First-principles data

crystal; space group; method; absorption of a small sphere in water (400 to 700 nm) [μm²/μm³]; absorption of a small sphere in water (700 to 1350 nm) [μm²/μm³]
fcc Sm; -; r²SCAN; 18; 4.5
V₄MnFe₃; #123; r²SCAN; 10; 6.4
LaPdSb₃; #57; r²SCAN+rVV10; 17; 4.6
Zr5Mn4Ni; P4/mmm; r²SCAN; 16; 4.2
Sc₃Zr₃RuTe₂; #189; r²SCAN; 16; 4.4
CaInGa2; P4/mmm; r²SCAN; 8.8; 1.8
CaLaZn₃; #63; r²SCAN; 32; 5.1
Y₃MgAg₃In₂; #38; r²SCAN; 20; 5.9